First-principles data

Crystal & Space group & Method & Spin splitting of the valence band [meV] & Spin-splitting coefficient α$_{VB}$ [eV Å] & Magnitude of the conduction-band spin splitting [meV] & Spin-splitting coefficient α for conduction electrons [eV Å] \\
\hline
orthorhombic ordered Rb$_{0.75}$K$_{0.25}$Br & Cmmm, #65 & r²SCAN + spin-orbit coupling & 0.00 & 0.00 & 0.00 & 0.00 \\